Calculated properties

crystal	space group	system	functional	result	experimental value
Zr9Ru	P4/m	-	DFT (r2SCAN)	mean ε2 of the transitions between bands from 800 to 2500 nm 47.9; mean absorption of a small sphere in water from 700 to 1350 nm 5.0 μm² per μm³; mean absorption of a small sphere in water from 400 to 700 nm 14.5 μm² per μm³	-
Cd2Te3O8	C2/c	temperature: 900, bands: hse06, carriers: holes, doping: 19	perturbation theory (r²SCAN)	electronic permittivity, as AMSET was given it 3.7	-
AlB2-type lutetium diboride	P6/mmm	-	DFT (r2SCAN)	density 9.79 g/cm³; energy above competing phases -170 meV/atom; cohesive energy 6.34 eV/atom; states at Fermi level 0.26 per eV per atom	density 9.76 g/cm³ (AlB2 type, calculated from lattice constants)
Bi4Ru3IrO14	R-3m	double counting: following, bands: r2scan, kelvin: 600	r²SCAN+DMFT at 600 K	resistivity's change with a tenth of the assumed scattering rate 59 %	-
ThP	Fm-3m	-	DFT (r2SCAN)	depth of absorption at 30.4 nm by TDDFT 20.8 nm; depth of absorption at 58.4 nm by TDDFT 17.2 nm; reflectance at 30.4 nm by TDDFT 1.65 %; reflectance at 58.4 nm by TDDFT 3.3 %	-
InAl2BiSb2	I-4m2	start: r²SCAN	G0W0 from r²SCAN	least direct gap by G0W0 from r2SCAN 1.02 eV; excess of the least direct gap over the band gap by G0W0 from r2SCAN 0.00 eV	-
GdFeNi2Cu2	Cmmm	(221) surface plane	DFT (r2SCAN)	surface energy 1.8 J/m²	-
SrLaGaSnO6	P2_1	wavelength: 248, thickness: 2000, diameter: 50, bias: 3, gap: HSE06, bands: semilocal	a photodiode's simulation (drift-diffusion, with HSE06's gap and AMSET on r²SCAN's bands)	photodiode bandwidth 4.75 GHz; quantum efficiency at 248 nm 100 %; bandwidth-efficiency product 4.75 GHz; saturation current density 672.8 A/cm²	-
LuCu6In4GaO12	P-31m	-	DFT (r2SCAN)	net magnetic moment 0.0 μB per atom	-
calcium ferrite-type CaAl2O4	Pnma	-	DFT (r2SCAN)	density 4.00 g/cm³; energy above competing phases 32 meV/atom; cohesive energy 6.24 eV/atom	CaAl2O4 (orthorhombic): density 2.98 g/cm³ (single crystal)
scheelite-type zirconium germanate	-	-	DFT (r2SCAN)	static dielectric constant 17	-
Mg3B4O	P-3m1	spin-orbit: if heavy	isotropic Eliashberg theory in r²SCAN	superconducting temperature by isotropic Eliashberg theory 13.7 K	-
InAlO3	P6_3/mmc	-	DFT (r2SCAN)	net magnetic moment 0.0 μB per atom	-
LiSrP	P6_3/mmc	-	DFT (r2SCAN)	electronic permittivity 6.97	-
monoclinic vanadium sesquioxide	-	-	r²SCAN+U	density 4.91 g/cm³; energy above competing phases -47 meV/atom	V2O3 (R-3c): density 4.87 g/cm³ (293 K)
Nb2CuZn3Ga2	Fmmm	(101) surface plane	DFT (r2SCAN)	surface energy 2.0 J/m²	-
WRe8C	P3m1	-	DFT (r2SCAN)	formation energy 0.0 eV per atom	-
ScMgNiGa2Al10	P4mm	-	DFT (PBEsol)	shear modulus 53 GPa; Young's modulus 131 GPa	-
TaGeAs	P4/nmm	-	DFT (PBEsol)	formation energy -0.4 eV per atom	-
Hg2Re3O12	P-3	-	DFT (r2SCAN)	net magnetic moment 0.0 μB per atom	-
Pt5SeS4	P42/m	temperature: 600, bands: hse06, carriers: holes, doping: 19	r²SCAN's bands fitted to HSE06's (with spin-orbit coupling)	band gap of the bands used, in HSE06 with spin-orbit coupling 1.47 eV	-
spinel cadmium aluminate	Fd-3m	(110) surface plane	DFT (r2SCAN)	surface energy 1.6 J/m²	-
LiGaTi2O6	C2/m	-	DFT (r2SCAN)	density 4.39 g/cm³; cohesive energy 5.84 eV/atom	-
Cu2Ta4O11	P212121	-	r²SCAN+U	net magnetic moment 0.0 μB per atom	-